DFT-HSE06 predicts that CaNb2O4 [Pbcm, No. 57] has an E_form of -2.77 eV per atom. r2SCAN+U predicts that Fe5Cr(PO4)6 [R3] has an E_form of -2.20 eV per atom. DFT-r2SCAN predicts that Heusler ScNi2Al has an E_form of -0.62 eV per atom. r2SCAN+rVV10 gives Tb4TeSe3 [P6_3/mmc, No. 194] an E_form of -1.98 eV per atom.